DFT results

Formula, Space group, Case, Theory, Remark, Result
Zr2NiSi3, "P63/mmc, hexagonal", -, vdW-DF3-opt1, -, DOS within ~0.4 eV of EF 0.416 states/eV per atom
Hf3ZrSb2As2, "P-3m1, trigonal", "(10-10) biaxial strain, ε = +3%", r2SCAN-L, "doubtful: the average over energy may be far from the value at the Fermi level itself, and can even change the other way", DOS within ~0.4 eV of EF 0.312 states/eV per atom
Ti5S6Te4, P3m1, -, LDA, -, DOS within ~0.4 eV of EF 0.513 states/eV per atom
Fe2Pd8Pt, "C2/m, monoclinic", -, TM, -, DOS within ~0.4 eV of EF 0.911 states/eV per atom; electron spin polarization in an energy window around EF -30.25 %; largest local magnetic moment (spin contribution) 3.304 μ_B
Ge5Si7C4, Pm, at 10 GPa, r²SCAN, -, DOS within ~0.4 eV of EF 0.090 states/eV per atom
Zr4Co3NiSi4, "I-42m, tetragonal", "(001) biaxial strain, ε = +1.5%", PBEsol, -, DOS within ~0.4 eV of EF 1.155 states/eV per atom; E(ε) − E(0) 5.777 meV atom⁻¹; half-trace of the in-plane stress tensor (compression negative) 3.970 GPa
Cr4AlN3, "P63/mmc, hexagonal", lattice parameters set to Ti4AlN3 values, r²SCAN, -, DOS within ~0.4 eV of EF 0.378 states/eV per atom; electron spin polarization in an energy window around EF 20.22 %; largest local magnetic moment (spin contribution) 2.929 μ_B
Fe2CoNiGe8, Immm, -1.6% biaxial strain in the (010) plane, AM05, -, DOS within ~0.4 eV of EF 0.429 states/eV per atom; electron spin polarization in an energy window around EF 10.96 %; largest local magnetic moment (spin contribution) 0.425 μ_B
Sn3Si5C6Ge2, P3m1, -, rev-vdW-DF2, -, DOS within ~0.4 eV of EF 0.159 states/eV per atom
Zr2OsCo, "R-3m, rhombohedral", "(110) biaxial strain, ε∥ = +3%, ε⊥ = 0", PBEsol, not the ground state, DOS within ~0.4 eV of EF 0.661 states/eV per atom; largest local magnetic moment (spin contribution) 1.029 μ_B; E(ε) − E(0) 35.53 meV atom⁻¹; half-trace of the in-plane stress tensor (compression negative) 10.76 GPa
Sn3CGe2, P-4m2, "+1.5% uniaxial strain along [001], other dimensions held", r²SCAN, -, DOS within ~0.4 eV of EF 0.129 states/eV per atom; E(ε) − E(0) 1.662 meV atom⁻¹; uniaxial stress σ (positive in tension) 1.580 GPa
CoNiSi, "Pnma, orthorhombic", at a pressure of 10 GPa, mTASK, -, DOS within ~0.4 eV of EF 0.689 states/eV per atom
VWS4, "C2/m, monoclinic", -, r2SCAN+D3(BJ), -, DOS within ~0.4 eV of EF 0.444 states/eV per atom
Cu4Ag2PdIn3Sn2, Pm, +3% uniaxial strain along [001], HSE12s, -, DOS within ~0.4 eV of EF 0.292 states/eV per atom
Fe6ZrGe4, R-3m, spins 120° order, WC, -, DOS within ~0.4 eV of EF 1.238 states/eV per atom; largest local magnetic moment (spin contribution) 1.527 μ_B; energy difference E − E(ferromagnetic start) 159.3 meV per Fe atom
HfTa2Mn3, "P4/mmm, tetragonal", -, PBEsol, -, DOS within ~0.4 eV of EF 0.701 states/eV per atom
Y3Ni4Pb4, Immm, -, LDA, -, DOS within ~0.4 eV of EF 0.739 states/eV per atom
6H-barium ruthenate, "P63/mmc, hexagonal", -, MGGAC, -, DOS within ~0.4 eV of EF 0.651 states/eV per atom
La8Sb3As2S3, "C2/m, monoclinic", uniaxially strained by -1% along [001], r²SCAN, -, DOS within ~0.4 eV of EF 0.370 states/eV per atom; E(ε) − E(0) 0.802 meV atom⁻¹; uniaxial stress σ (positive in tension) -0.833 GPa
Pd2Cu7Sn3, "Imm2, orthorhombic", lattice parameters set to Ni2Cu7Sn3 values, PBEsol, -, DOS within ~0.4 eV of EF 0.302 states/eV per atom
Ti3VC2P2, "P-3m1, trigonal", uniaxially strained by +2.4% along [0001], r2SCAN+D3(BJ), -, DOS within ~0.4 eV of EF 0.432 states/eV per atom; E(ε) − E(0) 6.669 meV atom⁻¹; uniaxial stress σ (positive in tension) 7.212 GPa
W2Mo2CrC5, "Pm, monoclinic", "Amm2 ordering, 25% unlike pairs", mBEEF, -, DOS within ~0.4 eV of EF 0.229 states/eV per atom
Mn3CoNi12, P4/mmm, -, r²SCAN, -, DOS within ~0.4 eV of EF 0.704 states/eV per atom; electron spin polarization in an energy window around EF -51.95 %; largest local magnetic moment (spin contribution) 3.646 μ_B
Zr2TiTaS8, "P-3m1, trigonal", -, HSE06, -, DOS within ~0.4 eV of EF 0.220 states/eV per atom